DFT results

GaNiSm3S7 (No. 173) by r2SCAN meta-GGA → mean Bader atomic volume of samarium 17.5 Å³, mean Bader atomic volume of nickel 10.5 Å³, mean Bader atomic volume of gallium 11.6 Å³, mean Bader atomic volume of sulfur 25.7 Å³